Computed values

We ran r2SCAN meta-GGA on TlLaO₂ (#166) and found that its net moment is 0.00 μB per atom.
When TaCu₂Si₂ (#164) is calculated with r2SCAN meta-GGA, the net moment is 0.00 μB per atom.
When Li3Cu2AlSi2S8 (P21) is calculated with HSE06 hybrid DFT, the net moment is 0.00 μB per atom.
When KNa₃Pd₁₀P₂₀ (#2) is calculated with r2SCAN meta-GGA, the net moment is 0.00 μB per atom.
We ran r2SCAN meta-GGA on RaCu₂GeSe₂S₂ (#152) and found that its net moment is 0.00 μB per atom.
When ScFeP (#62) is calculated with r2SCAN meta-GGA, the net moment is 0.67 μB per atom.
We ran r2SCANh on TlGa₁₉As₂₀ (#82) and found that its net moment is 0.00 μB per atom.
We ran r2SCAN+rVV10 on MgScInS₄ (#115) and found that its net moment is 0.00 μB per atom.
When Th2HfTe6 (R-3) is calculated with r2SCAN+D4, the net moment is 0.00 μB per atom.
We ran HSE06+D3 on SbAsTeSe2 (P21/c) and found that its net moment is 0.00 μB per atom.
We ran r2SCAN+rVV10 on SrCaTeSe (#129) and found that its net moment is 0.00 μB per atom.
When FeAsO4 (Pnma) is calculated with r2SCAN+U+rVV10, the net moment is 0.00 μB per atom.
When Ba₃O₂(O₂) (#186) is calculated with r2SCAN meta-GGA, the net moment is 0.00 μB per atom.
We ran r2SCAN meta-GGA on Lu₄Pd₃ (#139) and found that its net moment is 0.00 μB per atom.
We ran r2SCAN+U on GeV2O7 (Pa-3) and found that its net moment is 0.00 μB per atom.
We ran r2SCANh on PdTi₁₅Sn₄O₄₀ (#2) and found that its net moment is 0.00 μB per atom.